crystal	space group	case	method	DOS near E_F (about ±0.4 eV) [states/eV per atom]
Pt₃In₂	P6₃/mmc, hexagonal	In-site Bi (site 3 of 3), substitution level 1/16	PBEsol	0.250
VMo4Si10	I4/mmm	Sb substituting for Si (site 5 of 5), 5% Sb	optB88-vdW	0.187
Ag₅Cu₃	Pmm2, orthorhombic	Ag-site In (next to 7 Ag and 6 Cu), substitution level 1/20	PBEsol	0.288
AuInSb	F-43m	neutral Sb-on-Au antisite, 48-atom cell	optB88-vdW	0.496